Computed values

[rev-vdW-DF2 with HSE06 band edges] alpha-GeSe in #62, substitutional Er on the Ge site, with the pure elements as reservoirs (remark: the guest's 4f shell is frozen; not checked against measurements): formation energy ΔE_f with the Fermi level at the center of the bandgap = -2.99 eV, energetically most favorable charge state, Fermi level halfway between VBM and CBM = 1 e
[r2SCAN with HSE06 band edges] normal spinel Al2MgO4, point defect Ce(Mg), using elemental reference phases for the atomic chemical potentials (remark: not checked against measurements): formation energy ΔE_f with the Fermi level at the center of the bandgap = 0.78 eV, energetically most favorable charge state, Fermi level halfway between VBM and CBM = 1 e
[r2SCAN with HSE06 band edges] zinc-blende ZnSe in F-43m, Pd on Zn's site, with the pure elements as reservoirs (remark: not checked against measurements): formation energy ΔE_f with the Fermi level at the center of the bandgap = 2.48 eV, energetically most favorable charge state, Fermi level halfway between VBM and CBM = 0.00 e
[r2SCAN with HSE06 band edges] Al7BN8 in Cm, point defect Pt(Al), ordered alloy, Wyckoff 4b, NN: 4 N, d_avg = 1.90 Å, Δμ_i = 0 vs. pure elements (remark: not checked against measurements): formation energy ΔE_f with the Fermi level at the center of the bandgap = 6.56 eV, energetically most favorable charge state, Fermi level halfway between VBM and CBM = 0.00 e
[r2SCAN with HSE06 band edges] B-Nb2O5 in C2/c, K on Nb's site, with the pure elements as reservoirs (remark: not converged with the cell's size; not checked against measurements): formation energy ΔE_f with the Fermi level at the center of the bandgap = 9.95 eV, energetically most favorable charge state, Fermi level halfway between VBM and CBM = -2 e
[HSE06] gallium aluminum arsenide Ga7AlAs8 in F-43m, point defect Mg(Al), ordered alloy, chemical potentials referenced to the elemental phases (remark: not checked against measurements): formation energy ΔE_f with the Fermi level at the center of the bandgap = 0.48 eV, energetically most favorable charge state, Fermi level halfway between VBM and CBM = -1 e, E_form at the VBM (q = -1) = 1.22 eV
[r2SCAN+rVV10 with HSE06 band edges] rhombohedral Sb2Te3 in R-3m, point defect Pd(Sb), using elemental reference phases for the atomic chemical potentials (remark: an unsure finite-size correction; not checked against measurements): formation energy ΔE_f with the Fermi level at the center of the bandgap = 0.13 eV, energetically most favorable charge state, Fermi level halfway between VBM and CBM = -1 e
[HSE06] rhombohedral AlLaO3, vanadium substituting for Al, using elemental reference phases for the atomic chemical potentials (remark: a hybrid suits this metal reservoir poorly; not checked against measurements): formation energy ΔE_f with the Fermi level at the center of the bandgap = 1.09 eV, energetically most favorable charge state, Fermi level halfway between VBM and CBM = 0.00 e, E_form at the VBM (q = +2) = -3.27 eV, E_form at the VBM (q = +1) = -1.64 eV, E_form at the VBM (q = 0) = 1.09 eV, E_form at the VBM (q = -1) = 5.38 eV
[rev-vdW-DF2 with HSE06 band edges] MgZn3Se4 in P-43m, Ti on Zn's site, an ordered alloy, with the pure elements as reservoirs (remark: not checked against measurements): formation energy ΔE_f with the Fermi level at the center of the bandgap = 0.03 eV, energetically most favorable charge state, Fermi level halfway between VBM and CBM = 1 e
[HSE06] magnesium zinc selenide MgZn7Se8 in F-43m, point defect Ir(Zn), ordered alloy, Wyckoff 4b, NN: 4 Se, d_avg = 2.47 Å, Δμ_i = 0 vs. pure elements (remark: a hybrid suits this metal reservoir poorly; not checked against measurements): formation energy ΔE_f with the Fermi level at the center of the bandgap = 3.33 eV, energetically most favorable charge state, Fermi level halfway between VBM and CBM = 0.00 e, E_form at the VBM (q = +2) = 2.44 eV, E_form at the VBM (q = +1) = 2.64 eV, E_form at the VBM (q = 0) = 3.33 eV, E_form at the VBM (q = -1) = 5.64 eV
[rev-vdW-DF2 with HSE06 band edges] gallium aluminum phosphide GaAl3P4 in P-43m, point defect Pt(i), ordered alloy, chemical potentials referenced to the elemental phases (remark: a lower state may be missing; not checked against measurements): formation energy ΔE_f with the Fermi level at the center of the bandgap = 1.51 eV, energetically most favorable charge state, Fermi level halfway between VBM and CBM = 0.00 e
[rev-vdW-DF2 with HSE06 band edges] gallium aluminum phosphide Ga3AlP4 in P-43m, point defect Co(i), ordered alloy, chemical potentials referenced to the elemental phases (remark: a lower state may be missing; not checked against measurements): formation energy ΔE_f with the Fermi level at the center of the bandgap = 2.22 eV, energetically most favorable charge state, Fermi level halfway between VBM and CBM = 0.00 e
[r2SCAN+rVV10 with HSE06 band edges] Al4Sb3As in P-43m, interstitial Co, an ordered alloy, with the pure elements as reservoirs (remark: a lower state may be missing; not checked against measurements): formation energy ΔE_f with the Fermi level at the center of the bandgap = 1.26 eV, energetically most favorable charge state, Fermi level halfway between VBM and CBM = 1 e
[r2SCAN with HSE06 band edges] Al8SbAs7 in F-43m, Mg on Al's site, an ordered alloy, on the 16e site with 3 As + 1 Sb neighbours at a mean 2.49 Å, with the pure elements as reservoirs (remark: not checked against measurements): formation energy ΔE_f with the Fermi level at the center of the bandgap = 0.53 eV, energetically most favorable charge state, Fermi level halfway between VBM and CBM = -1 e
[rev-vdW-DF2 with HSE06 band edges] Si2CN4 in Aea2, point defect Rh(C), using elemental reference phases for the atomic chemical potentials (remark: not converged with the cell's size; not checked against measurements): formation energy ΔE_f with the Fermi level at the center of the bandgap = 5.36 eV, energetically most favorable charge state, Fermi level halfway between VBM and CBM = -1 e
[rev-vdW-DF2 with HSE06 band edges] alpha-As2Te3 in C2/m, Ba on As's site, on the 4i site with 3 Te neighbours at a mean 2.67 Å, with the pure elements as reservoirs (remark: a lower state may be missing; not checked against measurements): formation energy ΔE_f with the Fermi level at the center of the bandgap = -2.67 eV, energetically most favorable charge state, Fermi level halfway between VBM and CBM = -1 e
[HSE06] tetragonal PbTiO3 in P4mm, interstitial Pd, with the pure elements as reservoirs (remark: a lower state may be missing; a hybrid suits this metal reservoir poorly; not checked against measurements): formation energy ΔE_f with the Fermi level at the center of the bandgap = 2.17 eV, energetically most favorable charge state, Fermi level halfway between VBM and CBM = 2 e, E_form at the VBM (q = +2) = -0.94 eV, E_form at the VBM (q = +1) = 1.16 eV, E_form at the VBM (q = 0) = 3.42 eV
[rev-vdW-DF2 with HSE06 band edges] clausthalite (PbSe), point defect Al(i), using elemental reference phases for the atomic chemical potentials (remark: a lower state may be missing; not checked against measurements): formation energy ΔE_f with the Fermi level at the center of the bandgap = 0.32 eV, energetically most favorable charge state, Fermi level halfway between VBM and CBM = 3 e
[r2SCAN with HSE06 band edges] Zn2SnO4 in P4122, Sc on Sn's site, with the pure elements as reservoirs (remark: not checked against measurements): formation energy ΔE_f with the Fermi level at the center of the bandgap = -3.29 eV, energetically most favorable charge state, Fermi level halfway between VBM and CBM = -1 e
[r2SCAN with HSE06 band edges] YAl3N4 in Cm, Be on Y's site, an ordered alloy, with the pure elements as reservoirs (remark: not checked against measurements): formation energy ΔE_f with the Fermi level at the center of the bandgap = 0.91 eV, energetically most favorable charge state, Fermi level halfway between VBM and CBM = -1 e
[rev-vdW-DF2 with HSE06 band edges] indium aluminum phosphide InAl3P4 in P-43m, point defect Ir(In), ordered alloy, chemical potentials referenced to the elemental phases (remark: not checked against measurements): formation energy ΔE_f with the Fermi level at the center of the bandgap = 1.90 eV, energetically most favorable charge state, Fermi level halfway between VBM and CBM = 0.00 e
[rev-vdW-DF2 with HSE06 band edges] HfSiO4 in I41/amd, point defect Ni(Si), using elemental reference phases for the atomic chemical potentials (remark: not checked against measurements): formation energy ΔE_f with the Fermi level at the center of the bandgap = 7.36 eV, energetically most favorable charge state, Fermi level halfway between VBM and CBM = -1 e
[r2SCAN with HSE06 band edges] ferroelectric NbLiO3 in R3c, point defect Sc(Nb), optimal growth conditions for doping, Sc at -8.06 eV and Nb at -7.72 eV on a chemical-potential scale where the pure elements are 0 (remark: not checked against measurements): formation energy ΔE_f with the Fermi level at the center of the bandgap = 1.24 eV
[r2SCAN with HSE06 band edges] hexagonal GeO2, point defect Pd(i), using elemental reference phases for the atomic chemical potentials (remark: a lower state may be missing; not checked against measurements): formation energy ΔE_f with the Fermi level at the center of the bandgap = 1.74 eV, energetically most favorable charge state, Fermi level halfway between VBM and CBM = 1 e
[r2SCAN with HSE06 band edges] indium aluminum nitride InAl7N8 in Cm, point defect Mn(i), ordered alloy, chemical potentials referenced to the elemental phases (remark: a lower state may be missing; not checked against measurements): formation energy ΔE_f with the Fermi level at the center of the bandgap = 3.90 eV, energetically most favorable charge state, Fermi level halfway between VBM and CBM = 2 e
[rev-vdW-DF2 with HSE06 band edges] indium aluminum phosphide InAlP2 in P-4m2, point defect Fe(In), using elemental reference phases for the atomic chemical potentials (remark: not checked against measurements): formation energy ΔE_f with the Fermi level at the center of the bandgap = 1.25 eV, energetically most favorable charge state, Fermi level halfway between VBM and CBM = -1 e
[r2SCAN+rVV10 with HSE06 band edges] rhombohedral Bi2Se3 in R-3m, point defect Ta(i), using elemental reference phases for the atomic chemical potentials (remark: a lower state may be missing; an unsure finite-size correction; not checked against measurements): formation energy ΔE_f with the Fermi level at the center of the bandgap = -0.03 eV, energetically most favorable charge state, Fermi level halfway between VBM and CBM = 5 e
[HSE06] magnesium zinc oxide MgZnO2 in Pmc21, point defect Pt(Mg), ordered alloy, chemical potentials referenced to the elemental phases (remark: a hybrid suits this metal reservoir poorly; not checked against measurements): formation energy ΔE_f with the Fermi level at the center of the bandgap = 7.45 eV, energetically most favorable charge state, Fermi level halfway between VBM and CBM = 1 e, E_form at the VBM (q = +2) = 4.21 eV, E_form at the VBM (q = +1) = 5.52 eV, E_form at the VBM (q = 0) = 7.65 eV, E_form at the VBM (q = -1) = 10.54 eV
[rev-vdW-DF2 with HSE06 band edges] magnesium zinc selenide MgZnSe2 in P-4m2, point defect Co(i), ordered alloy, chemical potentials referenced to the elemental phases (remark: a lower state may be missing; not checked against measurements): formation energy ΔE_f with the Fermi level at the center of the bandgap = 2.23 eV, energetically most favorable charge state, Fermi level halfway between VBM and CBM = 1 e
[HSE06] zinc blende BP in F-43m, point defect Bi(B), using elemental reference phases for the atomic chemical potentials (remark: not checked against measurements): formation energy ΔE_f with the Fermi level at the center of the bandgap = 7.66 eV, energetically most favorable charge state, Fermi level halfway between VBM and CBM = 1 e, E_form at the VBM (q = +2) = 5.85 eV, E_form at the VBM (q = +1) = 6.68 eV, E_form at the VBM (q = 0) = 7.98 eV
[HSE06] Ge4Se3S in P-1, P on Se's site, an ordered alloy, on the 2i site with 3 Ge neighbours at a mean 2.56 Å, with the pure elements as reservoirs (remark: not checked against measurements): formation energy ΔE_f with the Fermi level at the center of the bandgap = 0.87 eV, energetically most favorable charge state, Fermi level halfway between VBM and CBM = -1 e, E_form at the VBM (q = +1) = 1.47 eV, E_form at the VBM (q = -1) = 1.60 eV
[r2SCAN+rVV10 with HSE06 band edges] BiSbTe3 in P2/m, point defect Ti(Bi), ordered alloy, chemical potentials referenced to the elemental phases (remark: an unsure finite-size correction; not checked against measurements): formation energy ΔE_f with the Fermi level at the center of the bandgap = -1.16 eV, energetically most favorable charge state, Fermi level halfway between VBM and CBM = 1 e